{"formula": "trigonal RbGa(HPO3)2", "sg": "P-3m1, #164", "xc": "DFT-r2SCAN", "E_form [eV per atom]": -1.87}
{"formula": "hexagonal TmAlO3", "sg": "P63/mmc, #194", "xc": "DFT-r2SCAN", "E_form [eV per atom]": -3.62}
{"formula": "tetragonal La2ON", "sg": "P4/mmm, #123", "case": "(110) facet", "xc": "DFT-r2SCAN", "vacuum work function [eV]": 1.87}
{"formula": "monoclinic CdSb2O4", "sg": "C2/m, #12", "xc": "DFT-r2SCAN", "E_form [eV per atom]": -1.38}
{"formula": "orthorhombic CaAgSb", "sg": "Pnma, #62", "case": "(100) facet", "xc": "DFT-PBE", "γ_surf [J m⁻²]": 0.63}
{"formula": "diamond (C), doped with 10^19.6 cm⁻³ B, grown at 1700 °C with 10^−1 bar of hydrogen, annealed at 600 °C", "xc": "r²SCAN", "remark": "hydrogen from H2 or its compound with the anion, whichever gives it the lower chemical potential", "common logarithm of the number of holes per cubic centimeter": 18.67, "acceptor level measured from the valence-band edge [eV]": 0.244, "base-10 logarithm of the equilibrium solubility in cm⁻³": 20.28, "supersaturation Δμ [eV]": -0.612}
{"formula": "Ni-segregated Σ5(210) GB in Ta", "xc": "PBE", "energy of segregation [eV per solute]": -1.01, "embrittling potency [eV per solute]": -0.182, "segregation energy E_seg of the most weakly bound solute atom [eV]": -1.01, "grain-boundary expansion eGB [angstrom]": 0.657}
{"formula": "tetragonal NdIrSi", "sg": "I41md, #109", "xc": "DFT-r2SCAN", "atomic volume [Å^3/atom]": 21.0}